- Cu4Ni3Co (space group Fmm2): PET-OMat-S (machine-learned potential) transverse speed of sound in a polycrystal 2.603 km/s, elastic Debye temperature 388.0 K
- silver tricyanomethanide (space group Ima2): evGW0@r2SCAN theoretical widest gap near the Fermi level 6.057 eV, theoretical gap between filled and empty levels 6.057 eV
- Bi4SnSc5 (space group I4/m), Pb_{Bi} center, 1 in 12: r²SCAN lattice constant a 9.466 Å, lattice constant c 5.982 Å, mean distance from the doped site to its 6 nearest neighbours 3.003 Å, change in volume per atom -0.190 %
- AlCu2Ti (space group Fm-3m), Ge_{Ti} center, 1 in 8: r²SCAN density of states within about 0.4 eV of the Fermi level 0.350 states/eV per atom
- CrSrF5 (space group C2/c): PBEsol+DMFT largest lasting moment of a d shell in the paramagnet 2.932 μB, largest instantaneous moment of a d shell 3.011 μB
- SnCo2U2 (100) surface (space group P4/mbm), 10.8 Å film: DFT-LDA density of states within about 0.2 eV of the Fermi level 2.051 states/eV per atom, spin polarisation near the Fermi level 33.45 %, largest spin moment on one atom 1.474 μB
- LaPt4Zn (space group F-43m), Ni substituting for Pt, 1 in 16: r²SCAN substitution energy 0.47 eV
- Al8Zr3Y (space group P3m1), neutral Zr_{Al} center (site 1 of 4), 36-atom cell, from the pure elements: PET-OMat-S (machine-learned potential) defect formation energy 0.97 eV
- Al4Ir5Mo (101) surface (space group P4/mmm), 11.4 Å film: GGA-PBEsol surface energy 3.01 J/m2
- MgSr5, slab model of the (10-10) surface, about 12 Å thick ({11-20} on the underlying hexagonal axes), with Ba for the outermost Sr: DFT-LDA work function 0.89 eV
- Hg4CdMg2Te7 (space group R3m), neutral V_{Hg} center (site 4 of 4), 42-atom cell: TASK (remark: doubtful) theoretical widest gap near the Fermi level 0.290 eV
- BaNiSi (space group P4/nmm), (100) surface, 10.0 Å film: r²SCAN work function 2.69 eV
- In2CuLiS4 (space group I-4), neutral V_{Li} center, 40-atom cell: HSE theoretical widest gap near the Fermi level 2.017 eV, theoretical gap between filled and empty levels 0.000 eV
- CuNi4Y2P3 (space group P-4m2): SOGGA density of states within about 0.4 eV of the Fermi level 0.544 states/eV per atom
- In2CuAu8 (001) surface (space group Immm), 5.9 Å film: HISS theoretical band gap 0.00 eV
- NbEuNaKO5 (100) surface (space group P4/nmm), 11.3 Å film: GGA-PBEsol largest spin moment on one atom 6.090 μB
- BiCa (10-10) surface (space group P6_3/mmc), 12.6 Å film: GGA-PBEsol (remark: doubtful) density of states within about 0.2 eV of the Fermi level 0.338 states/eV per atom
- VAg2KO4 (100) surface (space group I-42m), 14.5 Å film: HSE ionization energy 6.15 eV
- Y2SbTe (space group R-3m), neutral O interstitial, 28-atom cell, from the pure elements: MS-B86bl (remark: doubtful: it includes the strain energy of another functional's geometry) defect formation energy -3.42 eV
- Al5Ga3P4As4 (space group R3m), neutral Al_{Ga} center (next to 1 As and 3 P), 48-atom cell, from the pure elements: DFT-LDA (remark: doubtful: it includes the strain energy of another functional's geometry) defect formation energy -0.42 eV
- Al2GaPSb2 (010) surface (space group Cm), 10.5 Å film: DFT-LDA electron affinity 4.34 eV
- WRh3 (space group I4/mmm): r2SCAN+SOC density of states within about 0.2 eV of the Fermi level 0.677 states/eV per atom
- Fe6ScGe6 (10-11) surface (space group P6/mmm), 3.8 Å film: LDA+SOC (remark: not the ground state) net moment 0.66 μB/atom
- Ti3Cu4Si2 (space group P-62m), (10-10) surface, 5.2 Å film: HISS work function 3.59 eV
- Sc2C (space group P-3m1), Mg substituting for Sc, 1 in 18: r²SCAN density of states within about 0.4 eV of the Fermi level 0.671 states/eV per atom
- AlY6Te2 (space group P-62m), neutral Y_{i} center, 27-atom cell: r2SCAN+SOC density of states within about 0.4 eV of the Fermi level 0.963 states/eV per atom
- Mo6NbTi (space group Amm2), neutral Ti_{Nb} center, 32-atom cell, from the pure elements: r2SCAN+SOC (remark: doubtful: it includes the strain energy of another functional's geometry) defect formation energy -0.02 eV
- MgSnP (space group R-3m): GGA-PBEsol energy of formation -0.29 eV/atom
- Cu4Pt2La3, slab model of the (001) surface, about 8 Å thick ({10-11} on the underlying hexagonal axes), with Au for the outermost Cu: HSE work function 3.29 eV
- InZr4C2Se (space group P-6m2), neutral V_{C} center, 32-atom cell, from the pure elements: r²SCAN defect formation energy 3.57 eV
- Sn4BiTe5 (space group R-3m): GGA-PBEsol (remark: doubtful: it relaxed to a cell whose proportions differ from the given one's by over 8%) density of states within about 0.4 eV of the Fermi level 0.421 states/eV per atom
- La2MgGe2 (space group P4/mbm), neutral La_{Mg} center, 30-atom cell: HSE density of states within about 0.4 eV of the Fermi level 0.353 states/eV per atom